Within HSE06 with r2SCAN's spin-orbit shift, monolayer ZrSSe stacked on monolayer PtSe₂ is found to have a calculated energy gap of PtSe₂ of 1.74 eV and a calculated energy gap of ZrSSe of 1.38 eV.

TiO₂(110) [P4₂/mnm] on cubic GeTe(110), lattice match 2 was studied in r2SCAN+rVV10, where its work of interfacial separation equals 0.385 J m-2, its shortest distance across the interface equals 1.92 Å and its interfacial dipole equals 0.211 eV.

Within r2SCAN+rVV10 with HSE06 band edges, the fcc Al(111)/monoclinic LuNbO₄(221̄) interface, lattice match 3 (remark: this method failed a lab check: a barrier's change between two metals on one substrate) is found to have an n-type barrier height of 0.690 eV and a p-type barrier height of 4.51 eV.

Within r2SCAN+rVV10, cubic GaSb(110) on skutterudite IrAs₃(110) is found to have a work of interfacial separation of 1.54 J m-2, a shortest distance across the interface of 2.50 Å and an interfacial dipole of 0.0708 eV.

MoSeTe on Bi2Te2S was studied in r2SCAN+rVV10 with HSE06 band edges (remark: unreliable, as it has next to no gap), where its band offset CBM(MoSeTe) − CBM(Bi₂Te₂S) equals 1.46 eV.

an orthorhombic CaAuGa(101) slab (Pnma) was studied in r2SCAN, where its E_surf equals 0.74 J m-2.

Within r2SCAN+rVV10, cubic MgAl₂O₄(111) on orthorhombic ScAlN₂(100) [wurtzite (11-20)] is found to have a work of interfacial separation of 2.79 J m-2, a shortest distance across the interface of 1.76 Å and an interfacial dipole of -1.60 eV.

the Ba₀.₅Sr₀.₅TiO₃/KTaO₃ interface on K₀.₅Ag₀.₅TaO₃(001) was studied in a dielectric-dependent hybrid with spin–orbit coupling, where its band offset VBM(Ba₀.₅Sr₀.₅TiO₃) − VBM(KTaO₃) equals 0.438 eV, its calculated energy gap of Ba₀.₅Sr₀.₅TiO₃ equals 3.28 eV and its calculated energy gap of KTaO₃ equals 3.81 eV.

Within HSE06 with spin–orbit coupling, Ge/Al0.25Ga0.75As0.75P0.25 on Ge(110) (remark: this method failed a lab check: barrier for electrons) is found to have a band offset CBM(Al₀.₂₅Ga₀.₇₅As₀.₇₅P₀.₂₅) − CBM(Ge) of 0.234 eV.

Within r2SCAN+rVV10 with HSE06 band edges, the tetragonal TiAl(110)/cubic ZnSe(100) interface (remark: this method failed a lab check: a barrier's change between two metals on one substrate) is found to have an n-type barrier height of 0.972 eV and a p-type barrier height of 1.37 eV.

monolayer WSSe stacked on monolayer MoTe₂ was studied in HSE06 with r2SCAN's spin-orbit shift, where its calculated energy gap of MoTe₂ equals 1.37 eV and its calculated energy gap of WSSe equals 1.90 eV.

Within r2SCAN+rVV10 with HSE06 band edges, a cubic FeS₂(100)/cubic GaAs(100) stack is found to have a band offset VBM(FeS₂) − VBM(GaAs) of -1.33 eV and a band offset CBM(FeS₂) − CBM(GaAs) of -0.401 eV.

The (112) surface of ZrCuSiAs (P4/nmm) was studied in r2SCAN, where its WF equals 4.41 eV.

Within r2SCAN+rVV10, cubic PdCu₃(110) on monoclinic ScAl₃N₄(010) [wurtzite (11-20)] (remark: this method failed a lab check: work of separation) is found to have a work of interfacial separation of 2.01 J m-2.

Within r2SCAN+rVV10 with HSE06 band edges, an orthorhombic Ca₃SiO(100)/cubic BeS(110) stack is found to have a band offset VBM(Ca₃SiO) − VBM(BeS) of 3.54 eV and a band offset CBM(Ca₃SiO) − CBM(BeS) of 0.0112 eV.

Within HSE06 with spin–orbit coupling, the In₀.₈₇₅Al₀.₁₂₅As₀.₆₈₇₅P₀.₃₁₂₅/InAs₀.₃₇₅P₀.₆₂₅ interface on InP(001) is found to have a band offset CBM(InAs₀.₃₇₅P₀.₆₂₅) − CBM(In₀.₈₇₅Al₀.₁₂₅As₀.₆₈₇₅P₀.₃₁₂₅) of -0.0255 eV, a band offset VBM(In₀.₈₇₅Al₀.₁₂₅As₀.₆₈₇₅P₀.₃₁₂₅) − VBM(InAs₀.₃₇₅P₀.₆₂₅) of 0.0871 eV, a calculated energy gap of In₀.₈₇₅Al₀.₁₂₅As₀.₆₈₇₅P₀.₃₁₂₅ of 0.894 eV and a calculated energy gap of InAs₀.₃₇₅P₀.₆₂₅ of 0.956 eV.

tetragonal ZrSiS(001) on fcc Au(111) was studied in r2SCAN+rVV10, where its work of interfacial separation equals 0.808 J m-2, its shortest distance across the interface equals 2.56 Å and its CPD equals -0.401 eV.

Within r2SCAN+rVV10, cubic ZrN(100) on rock-salt LiI(100) (remark: this method failed a lab check: work of separation) is found to have a work of interfacial separation of 0.490 J m-2.

Within r2SCAN+rVV10, R-3c Al2O3(0001) on P-3m1 CaCd2Sb2(0001) is found to have a work of interfacial separation of 1.53 J m-2, a shortest distance across the interface of 2.54 Å and an interfacial dipole of -0.417 eV.

the tetragonal Mn₃Ga(001)/cubic ZnS(100) interface was studied in r2SCAN+rVV10 with HSE06 band edges (remark: this method failed a lab check: a barrier's change between two metals on one substrate), where its n-type barrier height equals 1.73 eV and its p-type barrier height equals 1.68 eV.

hexagonal Y₄TeSe₃ (P6₃/mmc) was studied in r2SCAN, where its weight gain in the first step of magnesium uptake equals 5.0 %.

Zr3Ni on amorphous SiO2 was studied in r2SCAN with HSE06 band edges (remark: a learned potential made the glass; doubtful), where its p-type barrier height equals 5.75 eV.

ML SnS₂ supported on PdBi₂ was studied in r2SCAN+rVV10, where its unrelaxed interfacial cleavage energy equals 0.414 J m-2, its vertical separation dz at the interface equals 3.20 Å, its contact work function equals 3.82 eV and its sheet-induced vacuum level shift equals 1.32 eV.

Within r2SCAN+rVV10, orthorhombic LaAsTe(001) on hexagonal MoSe₂(0001) is found to have a work of interfacial separation of 0.432 J m-2, a shortest distance across the interface of 3.30 Å and an interfacial dipole of -0.249 eV.

Within r2SCAN+rVV10 with HSE06 band edges, monolayer WSi₂N₄ stacked on monolayer MoSe₂ is found to have a band offset CBM(WSi₂N₄) − CBM(MoSe₂) of 0.831 eV.

Within r2SCAN+rVV10 with HSE06 band edges, P63/mmc MoSe2(0001) on R-3m Sb2Te3(0001) is found to have a band offset VBM(MoSe₂) − VBM(Sb₂Te₃) of -0.458 eV and a band offset CBM(MoSe₂) − CBM(Sb₂Te₃) of 0.731 eV.

fcc Pd(111) on TiO₂(101) [I4₁/amd], lattice match 2 was studied in r2SCAN+rVV10 (remark: this method failed a lab check: work of separation), where its work of interfacial separation equals 0.992 J m-2.

cubic RbGeI₃(110) on monoclinic ZnSiO₃(010) was studied in r2SCAN+rVV10, where its work of interfacial separation equals 0.466 J m-2, its shortest distance across the interface equals 1.94 Å and its interfacial dipole equals 0.257 eV.

Within r2SCAN+rVV10 with HSE06 band edges, Fm-3m Ir(110) on Pmmm KAuO2(001), fit 4 (remark: this method failed a lab check: a barrier's change between two metals on one substrate) is found to have an n-type barrier height of 2.00 eV and a p-type barrier height of 0.900 eV.

Within r2SCAN+rVV10, orthorhombic CoB(210) on fcc Cu(111), lattice match 4 is found to have a work of interfacial separation of 3.49 J m-2, a shortest distance across the interface of 1.99 Å and a CPD of 0.447 eV.

Within r2SCAN+rVV10, cubic ScPd₃(111) on rhombohedral ZnPtF₆(011̄2) is found to have a shortest distance across the interface of 1.95 Å and an interfacial dipole of -1.95 eV.

Cu(001) in contact with LaInO₃(100) (orthorhombic perovskite structure) was studied in r2SCAN+rVV10, where its film–substrate separation equals 1.67 Å.